DFT results

Within PBE+D3, LaIn3 (space group Pm-3m) (remark: doubtful) is found to have a density of states within about 0.2 eV of the Fermi level of 0.568 states/eV per atom and a mean Fermi velocity of 4.660 10⁵ m/s.